Calculated properties

1. Ta$_{4}$NbC$_{5}$ (space group R$\bar{3}$m, rhombohedral), -3% axial strain along [0001] at fixed cross-section: DFT-PBE mean NN distance 2.214 Å, minimum distance from Ta to its nearest neighbors 2.208 Å, maximum distance from Ta to its first-shell neighbors 2.220 Å
2. RhCo (space group R$\bar{3}$m, rhombohedral), under biaxial strain of +3% in the (0001) plane, other dimensions fixed: DFT-PBE mean NN distance 2.638 Å, minimum distance from Rh to its nearest neighbors 2.638 Å, maximum distance from Rh to its first-shell neighbors 2.720 Å